hydrogen–vacancy complex (one H in V_O) in low-density amorphous InGaZnO4 with ρ = 4.75 g/cm³, mean over sites | HSE06 (relaxed in HSE06) (remark: a learned potential made the glass; not checked against measurements) | reaction energy per H of filling the vacancy from H2 gas (negative if favourable) (charge 0 when empty and +1 when filled, Fermi level at the conduction band minimum) 0.01 eV | reaction energy per H of filling the vacancy from H2 gas (negative if favourable) (charge +2 when empty and +1 when filled, Fermi level at the conduction band minimum) -1.02 eV
HfRuSi [Ima2], r2SCAN structure, axes c < a < b | HSE06 + Boltzmann transport with a constant mean free path (remark: the same calculation in r2SCAN missed its lab check; so anisotropic that a polycrystal's value can lie far from the mean) | ordinary weak-field Hall coefficient at 295 K (negative if electron-like) (field along a) 13.2 ×10⁻¹⁰ m³/C | ordinary weak-field Hall coefficient at 295 K (negative if electron-like) (field along b) 7.40 ×10⁻¹⁰ m³/C | ordinary weak-field Hall coefficient at 295 K (negative if electron-like) (field along c) -7.64 ×10⁻¹⁰ m³/C | ordinary weak-field Hall coefficient at 295 K (negative if electron-like) (averaged over directions) 4.33 ×10⁻¹⁰ m³/C
alpha-quartz SiO2, C_{Si}–Cu_{i}, charge +2, spin 1/2, about C1 symmetry | PBEsol on HSE06 geometries | net spin on all the C atoms 0.00 electrons | net spin on all the Cu atoms 0.59 electrons | net spin on all the O atoms 0.41 electrons | net spin on all the Si atoms 0.00 electrons
F-doped stepped Rh(211) (one dopant atom on the Rh site 4.5 Å below the surface) | rev-vdW-DF2 | height of F above the clean surface's top atoms -4.00 Å | displacement of F from the lattice site 0.55 Å | distance from F to the nearest Rh 2.24 Å | Bader charge of F -0.65 e | largest displacement of a host atom 0.07 Å